Computed values

[PBEsol ΔSCF on r2SCAN geometries] cubic Y2O3 (space group Ia-3), Ge on Y's site next to interstitial H, charge +2, on the Y site with 6 O at 2.25 to 2.33 Å, atom: Y with 6 O at 2.22 to 2.42 Å and 1 H at 2.33 Å, 2.3 Å from the defect (remark: such values missed their lab check, which had only other elements): Y 3d binding energy shift with respect to the corresponding site in the pristine bulk = 0.67 eV, Y 3d core-level binding energy shift relative to the average over Y sites in the perfect crystal = 0.65 eV
[HSE06 ΔSCF on r2SCAN geometries] α-Al2O3 (space group No. 167), yttrium–yttrium defect pair (Y_Al–Y_Al), charge 0, atom: Y with 9 O at 2.05 to 3.06 Å, part of the defect (remark: such values missed their lab check, which had only other elements): Y 3d core-level shift with respect to Y_Al in the 0 charge state = 0.05 eV
[r2SCAN ΔSCF] ZrSiO4 (space group I41/amd), F on O's site next to Y on Zr's site, charge 0, atom: Y with 7 O at 2.16 to 2.40 Å and 1 F at 2.33 Å, part of the defect (remark: such values missed their lab check, which had only other elements): Y 3d core-level shift with respect to Y_Zr in the -1 charge state = 0.58 eV, initial-state contribution to the Y 3d core-level shift relative to substitutional Y on the Zr site in charge state -1 = 0.58 eV, final-state component of the Y 3d CLS (vs. Y_Zr with q = -1) = 0.00 eV
[r2SCAN ΔSCF] fluorite CaF2, vacancy–yttrium defect pair (V_Ca–Y_Ca), charge -1, atom: Y with 8 F at 2.18 to 2.32 Å, part of the defect (remark: such values missed their lab check, which had only other elements): Y 3d core-level shift with respect to Y_Ca in the +1 charge state = -1.09 eV, initial-state contribution to the Y 3d core-level shift relative to substitutional Y on the Ca site in charge state +1 = -1.09 eV, final-state component of the Y 3d CLS (vs. Y_Ca with q = +1) = 0.00 eV